{"compound": "N1 Pd1 Ti2", "space_group": "R3̄m, rhombohedral", "system": "(112̄0) slab, slab thickness = 8.8 Å", "method": "HSE06", "density of electronic states g(E) within roughly 0.2 eV on either side of the Fermi level [states/eV per atom]": 0.401}